Simulation summary

NH2 adsorbed on Ru(0001) precovered with 1.9 acac per nm² (1.59 nm² cell, acac: acetylacetonate) was studied in optB88-vdW//rev-vdW-DF2 (remark: the same calculation in rev-vdW-DF2 missed its lab check on clean surfaces; the clean surface's cell may differ in width), where its weakening of adsorption relative to the clean surface (positive if weaker) equals -0.01 eV.
H2 adsorbed on the Ir(111) surface with 2.5 preadsorbed EtCp ligands per nm² (1.61 nm² cell) was studied in optB88-vdW//rev-vdW-DF2 (remark: the same calculation in rev-vdW-DF2 missed its lab check on clean surfaces; it may split as it lands; the clean surface's cell may differ in width), where its weakening of adsorption relative to the clean surface (positive if weaker) equals -0.04 eV.
NH2NH adsorbed on Mo(110) precovered with 1.7 (CH3)3CN per nm² (1.75 nm² cell) was studied in optB88-vdW//rev-vdW-DF2 (remark: the same calculation in rev-vdW-DF2 missed its lab check on clean surfaces; the clean surface's cell may differ in width), where its weakening of adsorption relative to the clean surface (positive if weaker) equals 0.04 eV.
Within rev-vdW-DF2, Cu(acac)2 adsorbed on Al-terminated θ-CuAl2(001) precovered with 5.5 C2H5 per nm² (1.83 nm² cell, acac: acetylacetonate) (remark: this method missed its lab check on clean surfaces; the surface itself rearranges; it may split as it lands; a bond is so stretched that an adsorbate may be little more than its pieces; it binds differently on the clean surface) is found to have a weakening of adsorption relative to the clean surface (positive if weaker) of 3.60 eV.
Within r2SCAN+rVV10//rev-vdW-DF2, RuF3 on the Al-terminated (100) surface of RuAl precovered with 11.2 F/nm² (1.07 nm² cell) (remark: the same calculation in rev-vdW-DF2 missed its lab check on clean surfaces; the surface itself rearranges; the layer rearranges into a higher form than its reference, and a lower one may exist; an adsorbed state may be short-lived) is found to have a weakening of adsorption relative to the clean surface (positive if weaker) of 2.48 eV.
Within RPBE//rev-vdW-DF2, Ni(acac)2 adsorbed on Ni/Si-terminated NiSi(111) precovered with 1.3 acac per nm² (1.54 nm² cell, acac: acetylacetonate) (remark: the same calculation in rev-vdW-DF2 missed its lab check on clean surfaces; it binds differently on the clean surface) is found to have a weakening of adsorption relative to the clean surface (positive if weaker) of 0.88 eV.
Within r2SCAN+rVV10//rev-vdW-DF2, Ni(Me-amd)2 adsorbed on Al/Ni-terminated NiAl(110) precovered with 21.9 Ni per nm² (1.64 nm² cell, Me-amd: N,N'-dimethylacetamidinate) (remark: the same calculation in rev-vdW-DF2 missed its lab check on clean surfaces; the surface itself rearranges; may include the slab's own magnetism; the program warned about an electronic state; it binds differently on the clean surface) is found to have a weakening of adsorption relative to the clean surface (positive if weaker) of -0.73 eV.
Within rev-vdW-DF2, C adsorbed on the Al/Sc-terminated (111) surface of Al3Sc with 14.6 preadsorbed N atoms per nm² (1.16 nm² cell) (remark: this method missed its lab check on clean surfaces; the surface itself rearranges; the layer rearranges into a higher form than its reference, and a lower one may exist; an adsorbed atom has sunk below the surface; the layer has a lower arrangement that the search missed; may include a further rebuilding of the surface) is found to have a weakening of adsorption relative to the clean surface (positive if weaker) of -0.64 eV.
CH3C(O)CHC(CH2)O on I-precovered Rh(111) (2.5 I/nm²) (1.57 nm² cell) was studied in r2SCAN+rVV10//rev-vdW-DF2 (remark: the same calculation in rev-vdW-DF2 missed its lab check on clean surfaces; the slab's lower magnetic state isn't used; the clean surface's cell may differ in width), where its weakening of adsorption relative to the clean surface (positive if weaker) equals 0.04 eV.
atomic Cl adsorbed on Si-terminated NiSi2(111) precovered with 3.3 (EtCp) per nm² (1.54 nm² cell) was studied in rev-vdW-DF2 (remark: this method missed its lab check on clean surfaces; the layer rearranges into a lower form than its reference; the search may have missed a lower arrangement of the layer; the clean surface's cell may differ in width), where its weakening of adsorption relative to the clean surface (positive if weaker) equals 0.36 eV.
Within r2SCAN+rVV10//rev-vdW-DF2, SiH3Cl adsorbed on Si-terminated tetragonal MoSi2(112) precovered with 12.1 O per nm² (1.24 nm² cell) (remark: the same calculation in rev-vdW-DF2 missed its lab check on clean surfaces; the surface itself rearranges; the layer has a lower arrangement that the search missed; may include a further rebuilding of the surface; it binds differently on the clean surface) is found to have a weakening of adsorption relative to the clean surface (positive if weaker) of -0.23 eV.
atomic Si adsorbed on Si-terminated C54-TiSi2(111) precovered with 8.8 Si per nm² (1.36 nm² cell) was studied in r2SCAN+rVV10//rev-vdW-DF2 (remark: the same calculation in rev-vdW-DF2 missed its lab check on clean surfaces; the surface itself rearranges), where its weakening of adsorption relative to the clean surface (positive if weaker) equals 0.46 eV.